First-principles data

| formula | system | method | electron affinity [eV] |
|---|---|---|---|
| indium(II) selenide (InSe) | 2D sheet | LDA | 4.52 |